Simulation summary

When orthorhombic AuIrLa2Si2 [#44] (uniaxial strain ε = -3% along [100]) is calculated with DFT-PBEsol, the longest Au bond length in the first coordination shell is 2.515 Å and the mean transverse strain ε_trans is 0.969 %. When orthorhombic Sn8AuPd [#21] (at 8 gigapascals) is calculated with DFT-PBE, the longest Au bond length in the first coordination shell is 2.867 Å and the ΔV/V is -10.47 %. We ran DFT-PBEsol on CuIn4AuSn4 [C2] (+1.5% biaxial strain in the (001) plane) and found that its longest Au bond length in the first coordination shell is 2.919 Å and its strain along the (001) plane normal is -1.271 %. We ran DFT-PBEsol on Ni2AuIn3 [Cccm] (at 2.5 GPa) and found that its longest Au bond length in the first coordination shell is 2.722 Å and its ΔV/V is -2.071 %. We ran DFT-PBEsol on orthorhombic AuLa [#63] and found that its longest Au bond length in the first coordination shell is 3.198 Å. We ran DFT-PBE on monoclinic Au3Li2Cl6 [#12] (at 1.5 gigapascals) and found that its longest Au bond length in the first coordination shell is 2.489 Å and its ΔV/V is -10.44 %. We ran DFT-PBE on monoclinic Sn3CuAu2 [#12] (+1.5% isotropic strain within the (001) plane) and found that its longest Au bond length in the first coordination shell is 2.969 Å and its strain along the (001) plane normal is -1.498 %. We ran DFT (r2SCAN) on AuPb2Sn2 [Ccc2] (+1% biaxial strain in the (001) plane) and found that its longest Au bond length in the first coordination shell is 3.026 Å and its strain along the (001) plane normal is -1.561 %.